optB88-vdW gives a P-for-Se substitution (site 1 of 4) in SnPt3Se8 in P-3m1 (substitution level 1/32) an electronic density of states near the Fermi level (within about 0.4 eV) of 0.171 states/eV per atom.
r²SCAN gives Cu3AgIn4Te8 in R3m an electronic density of states near the Fermi level (within about 0.4 eV) of 0.134 states/eV per atom and an energy relative to the composition-weighted average of CuInTe2 and AgInTe2 in their R3m forms of 0.695 meV atom⁻¹.
evGW0@r2SCAN gives AgCuIn2Te4 in I-42m a computed band gap of 0.4 eV.
HISS gives the (010) surface of K2Li2ThS4 in C2/m (4.1 Å film) an ionization potential of 5.7 eV.
mBEEF gives LaPdAl2Ge in C2 a computed band gap of 0.0 eV.
r2SCAN+rVV10 gives a neutral Hg vacancy (site 4 of 4) in MgHg4Zn3S8 in P3m1 (48-atom cell) (remark: doubtful: the moment doesn't fit the electron count, so bands are partly filled on this k-mesh) a net spin magnetic moment per cell of 0.512 μ_B and a maximum local spin moment of 0.158 μ_B.
PBEsol gives a H-for-N substitution in Ca4Pd2N in I4/mmm (substitution level 1/5) a substitutional energy of 0.6 eV.
r²SCAN predicts that a neutral Mn-on-Sb antisite defect in PbSb2O6-type manganese antimonate (27-atom simulation cell) has a mean outward displacement of first-shell atoms from the defect site of -0.053 angstrom and a greatest distance moved by any host atom of 0.086 angstrom.
r²SCAN predicts that a sheet of TiS2 in P63mc (3 layers) (remark: doubtful) has an ionization potential of 6.0 eV.
HSE06+D3 predicts that an atomically thin sheet of Al2B4N5P in R3 (2 ML) has a computed min. direct gap of 2.032 eV.
MEAM (force field) predicts that Ni8Cu in I4/mmm has a C44 of 125.4 GPa, a Hill-averaged Poisson ratio of 0.292, a vL (polycrystal) of 5.800 km s⁻¹, a vt (polycrystal) of 3.141 km s⁻¹ and a Debye characteristic temperature from elastic data of 469.0 K.
rSCAN gives InAu in Pm-3m (remark: doubtful: it includes the strain energy of another functional's geometry) an enthalpy of mixing ΔH_mix with respect to pure Im-3m gold and Im-3m indium of -144.2 meV atom⁻¹.
mBJ gives a neutral N vacancy in MgBe2N2 in P-3m1 (45-atom simulation cell) a net spin magnetic moment per cell of 1 μ_B and a maximum local spin moment of 0.137 μ_B.
HSE06 gives In2GaAs3 in Cmc2_1 a computed min. direct gap of 0.527 eV.
r2SCAN+D3(BJ) gives an atomically thin sheet of Sb4S2SeTe3 in Cm (1 monolayer) a mean nearest-neighbour (NN) spacing of 2.774 angstrom, a thickness d from the bottommost to the topmost atom of 7.222 angstrom, an a of 4.072 angstrom and a b-axis lattice constant of 7.177 angstrom.
HSE06+D3 predicts that a sheet of RhBr3 in C2/m (4 layers) has a computed min. direct gap of 2.715 eV.